Calculated properties

formula & space group & case & functional & remark & result \\
\hline
H/Si(100)-(2×1) with H-Si-Si-H dimers & - & etch step H2O2(g) → H2O (near the surface, with no covalent bond to it) + O (on the site's neighbour Si and a further Si), with the surface's Si-Si and As-Si parted (the first reaction of H2O2 near the Si-Si back bond of (*Si)2(*SiH)SiH; doped with As; As in place of a subsurface Si, two bonds from the site), cell area 1.18 nm² & r²SCAN+rVV10 & a state is metallic, and so sensitive to the k-mesh & Δμ$_z$ per cell (TS − initial surface, z pointing out of the surface) -0.16 e Å \\
OH-terminated α-cristobalite SiO$_2$(101) with 4.9 OH nm⁻² as single silanols & - & reaction O-AlEt(OH)* + H2O → O-Al(OH)2* + C2H6 (co-reactant's ligand exchange; following O-H* + AlEt3 → O-AlEt2* + C2H6 and then O-AlEt2* + H2O → O-AlEt(OH)* + C2H6; the grafted Al is bonded to one O and one OH of the surface), cell area 1.63 nm² & r²SCAN+rVV10 & this method missed its lab check on barriers & E$_a$ (from the adsorbed state) 1.30 eV; energy of the activated complex with the isolated reactants taken as zero 0.19 eV; ΔE‡_rev (adsorbed products → TS) 2.04 eV \\
fluorinated monoclinic ZrO2(-111), with 18.0 F per nm² & - & ligand transfer F* + SiCl3(CH3) → Cl* + SiFCl2(CH3), which hands Cl to a top Zr atom (originally bonded to 5 F and 3 O), 1.33 nm² cell & r²SCAN+rVV10 & the starting site has a lower form; the surface is metastable, as it has a lower form & QTAIM charge of the reacting F atom in the transition state -0.81 e; QTAIM charge of the reacting Si atom in the transition state 2.97 e; QTAIM charge of the reacting Cl atom in the transition state -0.68 e \\
In_Ni substitutional defect in amorphous Ni$_{55}$W$_{45}$ & - & site-averaged & r2SCAN & a learned potential made the glass & electrons lost by In according to Bader charge analysis 0.21 e; volume assigned to indium by Bader partitioning of the charge density 14.7 Å³; local magnetic moment of In 0 μB; d$_{NN}$ of In 2.46 angstrom \\
CH$_3$O adsorbed on Ru(0001) with an O precoverage of 9.8 nm⁻² & - & supercell area of 1.02 nm² & optB88-vdW//rev-vdW-DF2 & the same calculation in rev-vdW-DF2 missed its lab check on clean surfaces & formation energy relative to CH$_4$(g), H$_2$O(g) and H$_2$(g) 0.59 eV; E$_{ads}$ − E$_{ads}$(clean surface), positive if weaker 0.31 eV \\
amorphous indium gallium zinc oxide with an atomic ratio of In:Ga:Zn = 2:3:1 & - & O atom (bonded to 3 In and 1 Ga; 3.60 Å from the defect) at interstitial H (charge +1; as a hydroxyl; nearest metals Ga at 2.5 Å, In at 2.7 Å, In at 2.9 Å, Zn at 3.1 Å and Ga at 3.1 Å) & r2SCAN & not checked against measurements; a learned potential made the glass; without the cell's charged background, about 0.2 eV higher per unit of positive charge; with the core hole its sign may differ & initial-state O 1s core-level binding energy shift relative to the O average in the defect-free film 0.42 eV; initial-state O 1s core-level binding energy shift relative to the same atom in the defect-free structure -0.05 eV \\
rhenium & P6$_3$/mmc, hexagonal & free-standing 2.23 nm thick (0001) film, number of atomic layers: 10, T: 300 K, transport axis: [1-100] & PBEsol on rescaled r²SCAN geometries & not checked against measurements & ballistic conductance per unit width at E − E$_F$ = -0.2 eV 38.2 G₀/nm; ballistic conductance per unit width at E − E$_F$ = -0.1 eV 33.7 G₀/nm; ballistic conductance per unit width at E − E$_F$ = +0.1 eV 30.2 G₀/nm; ballistic conductance per unit width at E − E$_F$ = +0.2 eV 29.0 G₀/nm \\
zinc monosulfide & P6$_3$mc, hexagonal & hexagonal wurtzite, tensile loading parallel to [0001], cell otherwise free to deform & r2SCAN & this method missed its lab check & ideal tensile strength σ$_{ideal}$ at the first Cauchy stress maximum 12.9 GPa; ideal strength to Young's modulus ratio 0.100 \\